First-principles data

r²SCAN run on sodium vanadium oxide (NaV2O4) in Pnma finished: highest magnetic moment on any atom = 1.23 μ_B, J_s = 0.50 T, absolute value of the spin polarization at E_F = 100 %, energy advantage of parallel spin alignment over the best alternative arrangement = 20 meV per magnetic atom
r²SCAN run on K3IrO5 in Immm (remark: the magnetic order is undecided) finished: highest magnetic moment on any atom = 0.65 μ_B, J_s = 0.16 T, energy advantage of parallel spin alignment over the best alternative arrangement = 0.0 meV per magnetic atom
HSE06 run on AlVO(PO4) in C2/c finished: highest magnetic moment on any atom = 2.22 μ_B, J_s = 0.00 T, energy advantage of parallel spin alignment over the best alternative arrangement = -29 meV per magnetic atom
r²SCAN run on Ni-Ru-Pt compound NiRuPt4 in P3m1 (remark: the magnetic order is undecided) finished: highest magnetic moment on any atom = 1.11 μ_B, J_s = 0.00 T, absolute value of the spin polarization at E_F = 0.00 %, energy advantage of parallel spin alignment over the best alternative arrangement = -4 meV per magnetic atom
r2SCAN+rVV10 run on GdSI in Pmmn finished: highest magnetic moment on any atom = 6.97 μ_B, J_s = 0.00 T, energy advantage of parallel spin alignment over the best alternative arrangement = -3 meV per magnetic atom
r²SCAN run on manganese hafnium telluride (MnHf2Te2) in I4/mmm finished: highest magnetic moment on any atom = 3.82 μ_B, J_s = 0.00 T, absolute value of the spin polarization at E_F = 0.00 %, energy advantage of parallel spin alignment over the best alternative arrangement = -5 meV per magnetic atom
r²SCAN run on Fe-Ir compound Fe3Ir5 in Cmmm finished: highest magnetic moment on any atom = 3.24 μ_B, J_s = 0.00 T, absolute value of the spin polarization at E_F = 0.00 %, energy advantage of parallel spin alignment over the best alternative arrangement = -130 meV per magnetic atom
r2SCAN+U run on barium magnesium manganese oxide (Ba8MgMn3O12) in Pm finished: highest magnetic moment on any atom = 3.84 μ_B, J_s = 0.00 T, energy advantage of parallel spin alignment over the best alternative arrangement = -36 meV per magnetic atom